Computed values

When Zn4Mg2Se4STe (Cm, No. 8) is calculated with HSE (remark: doubtful: it includes the strain energy of another functional's geometry), the energy of mixing from Mg2Zn4Se5Te and Mg2Zn4S5Te in the Cm structure is 2.759 meV/atom. When Mg2Zn4Se2S3Te (Cm) is calculated with SCAN (remark: doubtful: it includes the strain energy of another functional's geometry), the energy of mixing from Mg2Zn4Se5Te and Mg2Zn4S5Te in the Cm structure is -2.616 meV/atom. When Mg2Zn4SeS4Te (Cm) is calculated with OFR2 (remark: doubtful: it includes the strain energy of another functional's geometry), the energy of mixing from Mg2Zn4Se5Te and Mg2Zn4S5Te in the Cm structure is -7.887 meV/atom.